Computed values

When GaAl4As4Sb in Imm2 is calculated with PET-MAD-S 1.6+D3(BJ) (machine-learned potential), the shear modulus (Hill average) is 37.02 GPa, the Young's modulus (Hill average) is 93.44 GPa, the Poisson's ratio (Hill average) is 0.262, the Vickers hardness (empirical estimate) is 5.591 GPa, the longitudinal speed of sound in a polycrystal is 5.238 km/s and the transverse speed of sound in a polycrystal is 2.975 km/s.
We ran PET-OMAD-S (machine-learned potential) on Hf3NbC4 in Pmmm, no. 47 and found that its shear modulus (Hill average) is 164.1 GPa, its Young's modulus (Hill average) is 402.7 GPa, its Poisson's ratio (Hill average) is 0.227, its longitudinal speed of sound in a polycrystal is 6.273 km/s, its transverse speed of sound in a polycrystal is 3.727 km/s and its elastic Debye temperature is 538.3 K.
When LiBSnO4 in I-4, no. 82 is calculated with GGA-PBEsol, the shear modulus (Hill average) is 40.84 GPa, the Young's modulus (Hill average) is 104.9 GPa, the elastic constant C11 is 146.9 GPa, the elastic constant C12 is 46.92 GPa and the elastic constant C13 is 61.41 GPa.
When NaCaCdP in F-43m is calculated with GGA-PBEsol, the shear modulus (Hill average) is 21.59 GPa, the Young's modulus (Hill average) is 54.97 GPa, the elastic constant C11 is 73.35 GPa, the elastic constant C12 is 23.84 GPa and the elastic constant C44 is 19.71 GPa.
When Ti2TaNbC4 in Pmmm, no. 47 is calculated with PET-OMAD-S (machine-learned potential), the shear modulus (Hill average) is 165.0 GPa, the Young's modulus (Hill average) is 409.3 GPa, the Poisson's ratio (Hill average) is 0.241, the longitudinal speed of sound in a polycrystal is 7.636 km/s, the transverse speed of sound in a polycrystal is 4.463 km/s and the elastic Debye temperature is 673.6 K.
When Ti3Rh in Fm-3m, no. 225 is calculated with MACE-MPA-0 (machine-learned potential) (remark: not the ground state), the shear modulus (Hill average) is 23.28 GPa, the Young's modulus (Hill average) is 66.47 GPa, the elastic constant C11 is 230.4 GPa, the elastic constant C12 is 114.7 GPa, the elastic constant C44 is 11.28 GPa and the Poisson's ratio (Hill average) is 0.428.
When BaAuO2 in C2/m, no. 12 is calculated with GGA-PBEsol, the shear modulus (Hill average) is 26.00 GPa, the Young's modulus (Hill average) is 70.64 GPa, the Poisson's ratio (Hill average) is 0.358, the longitudinal speed of sound in a polycrystal is 3.690 km/s and the transverse speed of sound in a polycrystal is 1.734 km/s.
When In3GaPAs3 in R3m, no. 160 is calculated with GGA-PBEsol, the shear modulus (Hill average) is 29.44 GPa, the Young's modulus (Hill average) is 75.89 GPa, the elastic constant C11 is 102.2 GPa, the elastic constant C12 is 39.53 GPa, the elastic constant C13 is 34.58 GPa and the elastic constant C33 is 117.9 GPa.
When La3YO in Pm-3m, no. 221 is calculated with SevenNet-l3i5 (machine-learned potential), the shear modulus (Hill average) is 15.41 GPa, the Young's modulus (Hill average) is 42.20 GPa, the elastic constant C11 is 80.28 GPa, the elastic constant C12 is 40.46 GPa, the elastic constant C44 is 12.97 GPa and the Poisson's ratio (Hill average) is 0.369.
When Ge3SiO8 in Cmmm, no. 65 is calculated with PET-OMAD-S (machine-learned potential), the shear modulus (Hill average) is 140.3 GPa, the Young's modulus (Hill average) is 351.4 GPa, the Poisson's ratio (Hill average) is 0.253, the longitudinal speed of sound in a polycrystal is 8.589 km/s, the transverse speed of sound in a polycrystal is 4.942 km/s and the elastic Debye temperature is 785.2 K.
We ran GGA-PBEsol on Na3LiSe2 in P-4m2, no. 115 and found that its shear modulus (Hill average) is 13.32 GPa, its Young's modulus (Hill average) is 34.34 GPa, its elastic constant C11 is 45.90 GPa, its elastic constant C12 is 19.47 GPa and its elastic constant C13 is 15.89 GPa.
We ran GFN1-xTB (tight binding) on Pd7Sb in Fm-3m, no. 225 and found that its shear modulus (Hill average) is 19.61 GPa, its Young's modulus (Hill average) is 56.51 GPa, its elastic constant C11 is 169.2 GPa, its elastic constant C12 is 154.8 GPa, its elastic constant C44 is 37.34 GPa and its Poisson's ratio (Hill average) is 0.441.